CaY2Zn2 (P4/mbm), (100) surface, 12.3 Å film by HISS -> E_vac − E_F 3.50 eV
Ca3Y3As2PS3 (#8) by AM05 (remark: doubtful) -> average electron effective mass 0.28 m_e
MgHfZrZn(110) slab (#99), 10.9 Å thick by DFT-r2SCAN -> E_vac − E_F 3.82 eV
Zr2CoSi (Pmc21), (010) surface, 10.6 Å film by r²SCAN+rVV10 -> E_vac − E_F 3.81 eV
Cr2AlB2(100) slab (#65), 7.3 Å thick by DFT-PBEsol -> nearest-neighbor distance averaged over all atoms 2.001 Å, vertical distance between the film's topmost and bottommost nuclei 5.833 Å, shortest interatomic distance 1.722 Å
Pt4Pd5Zn4(110) slab (#87), 20.5 Å thick by HISS -> calculated electronic band gap 0.00 eV
Pt5InBi (P4/mmm), neutral Pt-on-Bi antisite, 28-atom cell by DFT (LDA) -> electronic density of states near the Fermi level (within about 0.4 eV) 0.633 states/eV per atom
TiMn2Ga3 (#65) by DFT-r2SCAN -> magnetization M 1.04 Bohr magnetons per atom
ZnN6 (#5), Fe incorporated on the Zn sublattice, 1 in every 4 substituted by DFT-HSE06 -> calculated energy gap between occupied and unoccupied states 3.602 eV, total spin magnetic moment of the cell 4 μB, largest local magnetic moment (spin contribution) 3.443 μB
MoZn3 (Pm-3m), (111) surface, 6.6 Å film by DFT-HSE06 -> calculated electronic band gap 0.00 eV
Sc4Hf4Bi3As (#107) by DFT-HSE06 (remark: doubtful: it includes the strain energy of another functional's geometry) -> formation energy from the elements -0.59 eV atom⁻¹
Co5Al (P-62m) by DFT-HSE06 (remark: doubtful: it includes the strain energy of another functional's geometry) -> formation energy from the elements -0.04 eV atom⁻¹